Calculated properties

1. SrPd2In (space group P63/mmc), +1% uniaxial strain along [11-20]: HSE06 lowest q = 0 optical phonon frequency ν_opt (minus sign if imaginary) 35.12 cm-1